Simulation summary

## amorphous In-Ga-Zn oxide (In:Ga:Zn = 1:2:1), O atom (neighbours Zn at 1.90 Å (which has 5 O), Zn at 1.96 Å (4 O), In at 2.11 Å (6 O), In at 2.33 Å (5 O); 2.55 Å from the defect) at an O vacancy holding two H (charge 0; as two H on metals; the missing O was bonded to 1 In, 2 Ga and 1 Zn; nearest metals Zn at 1.9 Å, Ga at 2.0 Å, In at 2.2 Å, Ga at 3.0 Å and Ga at 3.2 Å)
LAK ΔSCF on r²SCAN geometries results
remark: not checked against measurements; a learned potential made the glass; includes a lasting rearrangement of the glass
oxygen 1s core-level binding energy minus its mean value in the film without defects: -0.83 eV

## bare RuAl(110), surface Ru atom (bonded to 6 Al and 4 Ru, and to F of the adsorbate; 0.1 Å above the adsorbate-free surface's top heavy atom) beside intact adsorbed CF3, coverage 1.00 per nm²
r²SCAN on r²SCAN+rVV10 geometries results
remark: at best metastable, as a reacted form is lower
ground-state Bader charge of Ru: -1.57 e
Ru Bader charge (core-hole state, incl. hole charge): -1.41 e

## Ag guest atoms at the symmetric (101̄2)[12̄10] tilt boundary of hcp Ru, taking the place of ruthenium atoms, 2.92 solute atoms per square nanometre
r²SCAN + Landauer transport results
remark: this method missed its lab check on pure metals' clean boundaries; may not be converged
RA_doped − RA_clean: 0.045 fΩ m²
AR: 0.590 fΩ m²
mean electron reflection probability: 50.6 %
Landauer G/A: 0.8586 ×10¹⁵ S/m²

## tetragonal GeO₂, vacant Ge site, q = 0, S = 1, approx. Cs point group
HSE06 hybrid DFT results
remark: such values missed their lab check; a lower, rearranged state exists; the state is in doubt; the ground state is unsure; not corrected for spin contamination
ZFS parameter D (spin-spin only): 57506 MHz
absolute value of the rhombic ZFS parameter E (spin-spin part): 379 MHz

## amorphous mixed oxide of indium, gallium and zinc in the atomic proportions 5:1:6, In atom (bonded to 5 O; 3.25 Å from the defect) at an O vacancy holding one H (charge +1; as H on metal; the missing O was bonded to 2 In and 2 Zn; nearest metals Zn at 1.9 Å, In at 2.0 Å, In at 2.2 Å, Zn at 2.4 Å and Zn at 3.0 Å)
LAK on r²SCAN geometries results
remark: such values missed their lab check, which had only other elements; a learned potential made the glass
quadrupole coupling constant C_Q of ¹¹⁵In: -146 MHz

## GaN (#186), hexagonal wurtzite, shear plane (101̄0), shear direction [1̄21̄0], cell otherwise free to deform
r2SCAN meta-GGA results
volume strain εV under 21% applied shear strain: -1.3 %
volume strain εV under 24.5% applied shear strain: -1.9 %
volume strain εV under 28% applied shear strain: -2.6 %
volume strain εV under 31.5% applied shear strain: -3.6 %

## amorphous MoO3 with 4.1 OH per nm² (a model of molybdenum's native oxide), tris(acetylacetonato)ruthenium adsorbed, 1.46 nm² cell, gas at 10 Pa
transition-state theory on r²SCAN+rVV10 results
remark: not checked against measurements; an electron probably moves on adsorption; one patch of a glass that a learned potential made; the adsorbed molecule is an ion
log₁₀ of the equilibrium fractional surface coverage of the undissociated molecule at 250 °C, reactions excluded: -0.1

## h-BN, Pb at the B position
DD-RSH-CAM results
remark: a charge may not be stable; this method missed its lab check
lowest value of q among the stable charge states: -2 e

## amorphous InGaZnO4 (cooled at 270 K/ps), O atom (bonded to 2 In and 1 Zn; 2.85 Å from the defect) at interstitial H (charge +1; as a hydroxyl; nearest metals Zn at 2.6 Å, Zn at 2.6 Å, Zn at 2.7 Å, In at 2.9 Å and Ga at 3.1 Å)
HSE06 on r²SCAN geometries results
remark: such values missed their lab check; a learned potential made the glass
¹⁷O quadrupolar coupling constant C_Q: 4.74 MHz

## HCl on OCH₃-functionalized α-cristobalite SiO₂(101) (4.9 OCH₃ per nm²), molecular adsorbate, areal density 0.61 nm⁻²
RPA@PBEsol//r²SCAN+rVV10 results
remark: not checked against measurements
adsorption energy (negative if bound): -0.25 eV

## gas-phase formation of Zn(C₂H₅)(SiH₃) and C₂H₆ from Zn(C₂H₅)₂ and SiH₄ by silylation
transition-state theory with Eckart tunneling on ωB97M-V//ωB97X-D3(BJ) results
remark: not checked against measurements
log10 rate constant (cm3 molecule-1 s-1, 100 °C, high-P limit): -36.4
log10 rate constant (cm3 molecule-1 s-1, 200 °C, high-P limit): -31.6
log10 rate constant (cm3 molecule-1 s-1, 300 °C, high-P limit): -28.3
log10 rate constant (cm3 molecule-1 s-1, 400 °C, high-P limit): -25.9

## gaseous TaBr2, name: tantalum dibromide
ωB97M-V without VV10//ωB97X-D3(BJ) results
remark: not checked against measurements; a ground state's spin is unsure
mean static electronic polarisability: 13.4 Å³

## gas-phase dissociation V(O)Me3⁺ (rearranged) → V(O)Me2⁺ + CH3
ωB97M-V//ωB97X-D3(BJ) results
remark: not checked against measurements
energy of dissociation at 0 K: 3.13 eV

## superlattice built from repeated rutile TiO₂/SnO₂ (100) bilayers, layers 1 and 3 cation planes thick, unstressed P2 cell, in the ideal rutile frame
DFT-LDA results
remark: the same calculation in r2SCAN+rVV10 missed its lab check; undoped rutile TiO2 comes out much too soft
a-axis soft-mode frequency: 239 cm-1
soft-mode frequency (E ∥ b): 231 cm-1
soft-mode wavenumber along c: 113 cm-1
relative contribution of the soft mode to the lattice dielectric constant along a: 0.65
fraction of the b-axis ionic permittivity due to the soft mode: 0.39
ratio of the soft-mode dielectric strength to the ionic permittivity along c: 0.11

## H_i in a-In-Ga-Zn-O (In:Ga:Zn = 2:1:1)
HSE06 hybrid DFT results
remark: a learned potential made the glass; the activation energy is too high, to judge by measurements
standard deviation over samples of the barrier to long-range migration out of the deepest site, charge state +1: 0.20 eV

## dissociation of adsorbed CHCHCHCHCHO into adsorbed CHCCHCHCHO and H on Mo(110)
harmonic transition-state theory on optB88-vdW//rev-vdW-DF2 results
remark: the same calculation in rev-vdW-DF2 missed its lab check on barriers
200 °C forward rate constant, log10(k/s⁻¹): 10.6
300 °C forward rate constant, log10(k/s⁻¹): 11.1
400 °C forward rate constant, log10(k/s⁻¹): 11.5
log10 of the backward rate constant in site⁻¹ s⁻¹ at 300 °C and unit coverages: 4.1